formula	space group	method	result
monoclinic K2Te5	C2/m	r2SCAN+rVV10	volume 36.6 Å³ per atom
orthorhombic CrOCl	Pmmn	GGA-PBE	magnetic moment 0.00 μB per atom